Crystal & System & Functional & R_Co–C [Å] & R_Co–N [Å] \\
\hline
gaseous Co(CO)(NO)(OH2)⁻ & doublet, in loosely held pieces, anion of: aqua(carbonyl)(nitrosyl)cobalt & ωB97X-D3(BJ) & 1.710 & 1.796 \\